Calculated properties

1. In4Ga2PAs5 (C2): DFT-PBEsol volume per atom 26 Å^3/atom
2. In3GaP4 (Pmmm), at 1.5 GPa: PW91 volume per atom 21 Å^3/atom